DFT results

LAK gives Na2AgSbBr6 (Fm-3m) an electron effective mass of 0.29 m_e.
GGA-PBE predicts that RbAu₃Se₂ (P3̄m1, #164) has an electron effective mass of 0.31 m_e.
r2SCAN+D3(BJ)-ATM predicts that hafnium titanate (HfTiO₄) (Pmc2₁, #26) ((100) in-plane biaxial strain of -1.5%) has an electron effective mass of 1.54 m_e.
r²SCAN gives GaAlAsBi (I2₁2₁2₁, #24) (remark: doubtful: the gap is so narrow that the bands may be inverted) an electron effective mass of 0.02 m_e.
GGA-PBEsol predicts that ferroelectric lithium metaniobate (+3% (112̄0) biaxial strain, out-of-plane dimension fixed) has an electron effective mass of 1.27 m_e.
r²SCAN gives magnesium titanium trioxide (MgTiO₃) (I4/mcm, #140) an electron effective mass of 0.84 m_e.
GFN1-xTB (tight binding) gives GeSi5 (Pm) (+1.2% shear strain between [010] and [001]) (remark: doubtful: the gap is so narrow that the bands may be inverted) an electron effective mass of 0.34 m_e.
PBE+D3(BJ) predicts that Cd6S5Se (P3m1) has an electron effective mass of 0.11 m_e.
LDA (VWN) predicts that α-molybdenum(IV) telluride has an electron effective mass of 0.49 m_e.
r²SCAN gives SnSi₂ (Imm2, #44) (strained +1.12% in shear between [010] and [001]) (remark: doubtful: the k-points may have missed a band edge, or a crossing of bands) an electron effective mass of 0.24 m_e.
vdW-DF-cx predicts that GeSn₃O₄ (P4mm, #99) (with the lattice vectors of CdSn₃O₄) has an electron effective mass of 0.30 m_e.
GLLB-SC gives Mg₂TiGeO₆ (R3, #146) (remark: doubtful) an electron effective mass of 2.03 m_e.
r²SCAN predicts that yttrium trichloride (YCl₃) (P6₃/m, #176) (-1.6% uniaxial strain parallel to [0001]) has an electron effective mass of 1.30 m_e.
GGA-PBEsol predicts that SnHfO₄ (I4₁/a, #88) (with the lattice vectors of SnGeO₄) has an electron effective mass of 0.41 m_e.
GGA-PBE gives Zn₂STe (P4̄m2, #115) (-2.25% (110) biaxial strain, out-of-plane dimension fixed) an electron effective mass of 0.13 m_e.
mBJ gives CdAlGaS₄ (I4̄, #82) ((110) in-plane biaxial strain of -1%) an electron effective mass of 0.32 m_e.